DFT results

formula	case	functional	remark	P.E. w.r.t. the resting slab and a non-interacting projectile [eV]
bare monoclinic HfO2(-111)	one impact of a neutral 25 eV F atom, incident along the normal, on a line that passes 0.80 Å from O 1.2 Å below the top and 1.59 Å from Hf 1.2 Å below the top, slab at 0 K, at the moment of the greatest force on the projectile	RPBE on r²SCAN geometries	not checked against measurements; one trajectory, not a mean	10.12
initially bare W(110), after adding 7.1 Cl per nm²	one impact of a neutral 25 eV Ar atom, incident along the normal, aimed at a point 0.1 Å from the highest atom, which is Cl, on a line that passes 0.08 Å from Cl 1.9 Å above the top and 1.30 Å from W 0.1 Å below the top, slab at 0 K, at the moment of the greatest force on the projectile	RPBE on r²SCAN geometries	not checked against measurements; one trajectory, not a mean	12.68
rearranged form of amorphous Si3N4 with NH2 and NH	one impact of a neutral 35 eV Ar atom, incident along the normal, aimed at a point 0.1 Å from the highest Si atom, on a line that passes 0.60 Å from H 0.7 Å above the top and 0.66 Å from N at the top, slab at 0 K, at the moment of the greatest force on the projectile	RPBE on r²SCAN geometries	not checked against measurements; one trajectory, not a mean; a learned potential made the glass	10.24
Cl-terminated Si(111) (one Cl per surface Si atom)	one impact of a neutral 50 eV Ar atom, normal incidence, aim point 0.1 Å from the highest-lying Si, line–atom distances 0.10 Å (Cl, 2.1 Å above top) and 0.10 Å (Si, at top), 0 K slab, at the peak of the force on the projectile	PBEsol on r²SCAN geometries	not checked against measurements; one trajectory, not a mean	25.75
GaN(0001) at an Cl coverage of 3/4 relative to the outermost Ga atoms	one impact of a neutral 25 eV Ar atom, normal incidence (θ = 0°), target point 0.1 Å from the highest Ga atom, passing 1.78 Å from Cl 1.8 Å above the top and 1.85 Å from Cl 1.8 Å above the top, slab held at 0 K, at F_max on the projectile	RPBE on r²SCAN geometries	not checked against measurements; one trajectory, not a mean	12.02
clean Si0.5Ge0.5(100)-p(2×2) surface with buckled dimers	one impact of a neutral 15 eV Ar atom, incident along the normal, aimed at a point 0.1 Å from the highest Si atom, on a line that passes 0.10 Å from Si 0.9 Å below the top and 1.97 Å from Ge 3.1 Å below the top, slab at 0 K, at the moment of the greatest force on the projectile	PBEsol on r²SCAN geometries	not checked against measurements; one trajectory, not a mean	7.57
bare Ru(0001)	one impact of a neutral 25 eV F atom, incident along the normal, on a line that passes 0.77 Å from Ru at the top and 1.30 Å from Ru 2.0 Å below the top, slab at 0 K, at the moment of the greatest force on the projectile	PBEsol on r²SCAN geometries	not checked against measurements; one trajectory, not a mean	13.11
bare amorphous Al2O3	one impact of a neutral 50 eV Ar atom, incident along the normal, on a line that passes 0.83 Å from O 1.5 Å below the top and 1.21 Å from Al 1.9 Å below the top, slab at 0 K, at the moment of the greatest force on the projectile	r2SCAN	not checked against measurements; one trajectory, not a mean; a learned potential made the glass	15.31
Mo(110) + 0.5 ML O (3-fold hollow, 2×1)	one impact of a neutral 15 eV Ar atom, normal incidence, aimed 0.1 Å from the highest atom (O), path passing 0.10 Å from O 1.1 Å above the top and 1.65 Å from Mo at the top, slab at 0 K, at peak force on the projectile	PBEsol on r²SCAN geometries	not checked against measurements; one trajectory, not a mean	6.42
amorphous SiO2 surface with a free OH density of 1.4 nm⁻²	one impact of a neutral 5 eV Cl atom, incident along the normal, aimed at a point 0.1 Å from the highest Si atom, on a line that passes 1.28 Å from O at the top and 1.96 Å from H 0.1 Å above the top, slab at 0 K, at the moment of the greatest force on the projectile	RPBE on r²SCAN geometries	not checked against measurements; one trajectory, not a mean; a learned potential made the glass	2.88
free-standing single-layer hexagonal BN	one impact of a neutral 5 eV O atom, incident along the normal, aimed at a point 0.1 Å from the highest B atom, on a line that passes 0.10 Å from B at the top and 1.38 Å from N at the top, slab at 0 K, at the moment of the greatest force on the projectile	PBEsol on r²SCAN geometries	not checked against measurements; one trajectory, not a mean	2.44